We ran AM05 on TiNbSb (space group #107) and found that its ρλ figure of merit for basal-plane transport is 16.89 10⁻¹⁶ Ω m² and its ρλ along the c-axis is 12.44 10⁻¹⁶ Ω m².
We ran PBEsol on GaAl2As3 (space group #44) and found that its average volume per atom is 22.8 Å³ per atom.